Calculated properties

| crystal | space group | case | functional | cell volume per atom [Å³ per atom] |
|---|---|---|---|---|
| ordered Hf0.25Zr0.75O2 | P-4m2 | -1.6% uniaxial deformation along [001] | DFT-PBEsol | 11 |